First-principles data

r2SCAN+rVV10 gives a shorted SrRuO3(001)/PbTiO3(001)/SrRuO3(001) MFM stack (tetragonal P4mm ferroelectric, RuO2 electrode termination) (17 cation planes thick, ending in PbO, cubic perovskite SrRuO3 strained to fit the film, abrupt single-domain model, with Sr in place of all the outermost cations at its top interface, polarized toward the top interface, at the interface that the polarization points toward) (remark: not checked against measurements) a number of contacts per unit area between film O and electrode Ru atoms of 6.6 per nm², a minimum distance between O in the film and Ru in the electrode of 2.07 angstrom, a mean contact distance between the film's oxygen and the electrode's ruthenium atoms of 2.07 angstrom, a number of contacts per unit area between film Sr and electrode O atoms of 26.6 per nm², a minimum distance between Sr in the film and O in the electrode of 2.61 angstrom and a mean contact distance between the film's strontium and the electrode's oxygen atoms of 2.61 angstrom.
r2SCAN+rVV10 gives an orthorhombic (Pca2_1) Hf0.5Zr0.5O2(111) ferroelectric capacitor with Ru(0001) electrodes at zero bias (6 cation planes thick, ordered alloy, hcp Ru strained to fit the film, abrupt single-domain model, polarization counted from cubic fluorite, with Al in place of all the outermost cations and 1/2 O removed for each outermost cation at its top interface, polarized toward the top interface, at the interface that the polarization points away from) (remark: not checked against measurements) a number of contacts per unit area between film O and electrode Ru atoms of 11.0 per nm², a minimum distance between O in the film and Ru in the electrode of 1.98 angstrom, a mean contact distance between the film's oxygen and the electrode's ruthenium atoms of 2.19 angstrom, a number of contacts per unit area between film Zr and electrode Ru atoms of 17.7 per nm², a minimum distance between Zr in the film and Ru in the electrode of 2.96 angstrom and a mean contact distance between the film's zirconium and the electrode's ruthenium atoms of 3.43 angstrom.
r2SCAN+rVV10 gives a shorted SrRuO3(001)/BaTiO3(001)/SrRuO3(001) MFM stack (tetragonal P4mm ferroelectric, RuO2 electrode termination) (9 cation planes thick, ending in BaO, cubic perovskite SrRuO3 strained to fit the film, abrupt single-domain model, polarity named as it started, at the interface that the polarization points toward) (remark: not checked against measurements; the film lost most of its polarization as it relaxed) a number of contacts per unit area between film O and electrode Ru atoms of 6.4 per nm², a minimum distance between O in the film and Ru in the electrode of 2.02 angstrom, a mean contact distance between the film's oxygen and the electrode's ruthenium atoms of 2.02 angstrom, a number of contacts per unit area between film Ba and electrode O atoms of 25.4 per nm², a minimum distance between Ba in the film and O in the electrode of 2.84 angstrom and a mean contact distance between the film's barium and the electrode's oxygen atoms of 2.84 angstrom.
r2SCAN+rVV10 predicts that a ferroelectric Pca2_1 ZrO2(001) film sandwiched between O-terminated RuO2(100) electrodes under short-circuit conditions (8 cation planes thick, rutile RuO2 strained to fit the film, abrupt single-domain model, polarization counted from cubic fluorite, polarity named as it started, at the interface that the polarization points toward) (remark: not checked against measurements; the film's middle turned into the tetragonal phase; an electrode reconstructed; the film reconstructed here) has a number of contacts per unit area between film O and electrode Ru atoms of 8.8 per nm², a minimum distance between O in the film and Ru in the electrode of 1.83 angstrom, a mean contact distance between the film's oxygen and the electrode's ruthenium atoms of 1.99 angstrom, a number of contacts per unit area between film Zr and electrode O atoms of 11.3 per nm², a minimum distance between Zr in the film and O in the electrode of 2.05 angstrom and a mean contact distance between the film's zirconium and the electrode's oxygen atoms of 2.19 angstrom.
r2SCAN+rVV10 predicts that a shorted capacitor of tetragonal (P4mm) BaTiO3 (001) between O-ended RuO2(110) electrodes (11 cation planes thick, ending in BaO, rutile RuO2 strained to fit the film, single domain, at the interface that the polarization points away from) (remark: not checked against measurements; an interface reacted) has a number of contacts per unit area between film O and electrode Ru atoms of 3.8 per nm², a minimum distance between O in the film and Ru in the electrode of 1.88 angstrom, a mean contact distance between the film's oxygen and the electrode's ruthenium atoms of 1.91 angstrom, a number of contacts per unit area between film Ba and electrode O atoms of 12.7 per nm², a minimum distance between Ba in the film and O in the electrode of 2.53 angstrom and a mean contact distance between the film's barium and the electrode's oxygen atoms of 2.82 angstrom.
r2SCAN+rVV10 predicts that a short-circuited capacitor of tetragonal P4mm BaTiO3(001) with Ru-terminated RuAl(001) electrodes (17 cation planes thick, ending in TiO2, CsCl-type RuAl strained to fit the film, abrupt single-domain model, at the interface that the polarization points away from) (remark: not checked against measurements; the electrode is strained by up to 5.9%) has a number of contacts per unit area between film O and electrode Ru atoms of 12.7 per nm², a minimum distance between O in the film and Ru in the electrode of 2.04 angstrom, a mean contact distance between the film's oxygen and the electrode's ruthenium atoms of 2.04 angstrom, a number of contacts per unit area between film Ti and electrode Ru atoms of 25.4 per nm², a minimum distance between Ti in the film and Ru in the electrode of 2.89 angstrom and a mean contact distance between the film's titanium and the electrode's ruthenium atoms of 2.89 angstrom.